Computed values

VTiTaO6 (P42nm), neutral V-on-Ti antisite, 36-atom cell by r2SCAN -> computed HOMO-LUMO energy gap ΔEHL 0.000 eV
NbV7B8 (C2) by PBEsol -> ΔHf -0.86 eV/atom
rhombohedral KLuO2 (R-3m), neutral vacant O site, calculated in a cell of 28 atoms by HSE06 -> computed width of the largest electronic gap close to EF 3.341 eV, computed HOMO-LUMO energy gap ΔEHL 1.853 eV
L11 PtCu (R-3m) by optB88-vdW -> N(E) within ~0.4 eV of EF 0.577 states/eV per atom
MoVS3Se (Pm) by rVV10 -> N(E) within ~0.4 eV of EF 0.586 states/eV per atom
Ba2SrB2O6 (R-3m), Y substituting for Sr, 1 in 4 by r2SCAN -> lattice parameter a 5.475 angstrom, cell length c 18.91 angstrom, average bond length at the dopant site (6 nearest neighbors) 2.279 angstrom, relative change in volume per atom -0.933 %
hexagonal Sc3FeGa3Sn2 (P-62m), neutral Ga antisite on the Sc site, 27-atom cell, chemical potentials of the pure elements by PBEsol -> energy of formation 2.09 eV
(1 0 0) orthorhombic Ag4Al3 surface (Immm), thickness t = 4.6 Å by MACE-MPA-0 (machine-learned potential) -> surface energy σ 0.89 J/m2
CoPd, (0001)-oriented slab, approximately 8 Å thick, {111} in cubic notation, with silver replacing the outermost palladium by PBEsol -> N(E) within ~0.2 eV of EF 0.625 states/eV per atom, spin polarization P close to the Fermi level -47.17 %, maximum site-projected spin moment 1.762 μB
rhombohedral Mn5Al8, Ag replacing Mn (next to 6 Al and 6 Mn), 1/10 substitution by HISS (remark: doubtful) -> total spin moment ms of the cell 31.3 μB
(0 0 1) monoclinic TiRuO4 surface (P21/c), thickness t = 4.9 Å by r2SCAN -> electron work function 5.81 eV
(1 0 0) tetragonal Sr2MgIn2 surface (P4/mbm), thickness t = 11.9 Å by r2SCAN -> electron work function 2.54 eV
(10-10) hexagonal Y3CBi surface (P63/mmc), thickness t = 17.5 Å by r2SCAN -> average nearest-neighbor distance 2.603 angstrom, slab thickness between the outermost nuclei 15.56 angstrom, min. internuclear distance 2.392 angstrom
trigonal Zr2O (P-31m), neutral vacant O site (site 2 of 2), 27-atom host supercell, Zr-rich regime by PET-OMAD-S (machine-learned potential) -> energy of formation -0.24 eV
monoclinic Rb2CaZn2S4 (C2/m) by TASK (remark: doubtful) -> electron band mass 0.59 m_e
PbCd7S8 (Amm2) by SevenNet-l3i5 (machine-learned potential) -> ΔHf -0.60 eV/atom
tetragonal Mg2BeS2Se (I4mm) by PBEsol -> mean atomic volume 16.8 Å^3/atom
orthorhombic AgCu2AsS4 (Pmn21) by PBEsol -> lowest photon energy hν with α ≥ 10 μm⁻¹ 0.983 eV, spectral reflectance at 589 nm 31.54 %, refractive index at a wavelength of 589 nm 3.268, k at 589 nm 0.936, refractive index at a wavelength of 193 nm 2.393, k at 193 nm 1.537
WCr2, (10-10)-oriented slab, thickness ≈ 8 Å, Mo substituted for the outermost Cr by HSE06 -> electron work function 4.47 eV
3R-AgInO2, Cr replacing In, 1/7 substitution by PBEsol -> substitution energy E_sub -0.75 eV
hexagonal Fe6Ge2P (P-62m), neutral vacant Fe site (13-fold site), calculated in a cell of 27 atoms by r2SCAN -> N(E) within ~0.4 eV of EF 0.505 states/eV per atom, spin polarization P close to the Fermi level -51.65 %, total spin moment ms of the cell 34.27 μB, maximum site-projected spin moment 2.624 μB
cubic Sc4PN3 (Pm-3m) by PBEsol -> compression modulus 161 GPa
Bi2Sb2Se3Te3, freestanding sheet by r2SCAN -> ionization energy 5.54 eV
monoclinic FeBi2HfO6 (P21/c) by PBEsol+DMFT -> computed band gap Eg 2.46 eV